Computed values

compound & space group & case & functional & remark & result \\
\hline
(010) orthorhombic LaMn$_{2}$Ni$_{3}$ surface & Cmmm, #65 & - & RPBE & - & DFT (RPBE) adsorption energy for N* -0.82 eV \\
HfCu6Ga4Al2 & Immm & (010) surface & r²SCAN & - & non-dissociative NH$_{3}$ adsorption energy with the r2SCAN functional -1.34 eV \\
(001) orthorhombic W$_{2}$AlGeSi$_{2}$ surface & Aem2, #39 & - & r²SCAN & - & surface formation energy 2.14 J m-2 \\
Hf2Os3Ga2 & I4/mmm & - & r²SCAN & - & bulk modulus B 227 GPa \\
(010) orthorhombic chromium germanium carbide surface & Cmcm, #63 & - & r²SCAN & - & E$_{vac}$ − E$_{F}$ 4.89 eV \\
orthorhombic lead aluminate & Amm2, #38 & - & r²SCAN & - & magnetic moment 0.00 μB per atom \\
Ba7Sr6Hg(O2)14 & P1 & - & r²SCAN & - & magnetic moment 0.00 μB per atom \\
Be3Ta2N4 & P63/mmc & - & r²SCAN & - & volumetric mass density 9.62 g/cm³; E$_{hull}$ (compound itself excluded from the hull) 116 meV per atom; cohesive energy E$_{c}$ 6.33 eV per atom \\
(0001) hexagonal Tb$_{2}$Ir$_{3}$Si surface & P6$_{3}$/mmc, #194 & - & r²SCAN & - & surface formation energy 1.74 J m-2 \\
orthorhombic BaPdIn$_{2}$ & Cmcm, #63 & - & r²SCAN & - & magnetic moment 0.00 μB per atom \\
trigonal CaMgBiI & P$\bar{3}$m1, #164 & - & r2SCAN+rVV10 & - & E$_{form}$ -1.12 eV per atom \\
(001) monoclinic boron monosulfide surface & C2/m, #12 & - & r2SCAN+rVV10 & - & ionization potential (IP) 5.83 eV \\
hexagonal Re$_{7}$CN$_{2}$ & P$\bar{6}$m2, #187 & - & PBEsol & - & average volume per atom 11.6 Å³/atom \\
MnVW4Se12 & P-6 & (11-23) surface & r2SCAN+rVV10 & may be polar & surface formation energy 0.99 J m-2 \\
Ni3GeV4O16 & P-1 & element: O, face: (1 -1 3) & r2SCAN+U & - & surface V_O formation energy -0.28 eV \\
hexagonal CaMg$_{4}$ZnN$_{4}$ & P6$_{3}$/mmc, #194 & - & r²SCAN & - & average volume per atom 13.4 Å³/atom \\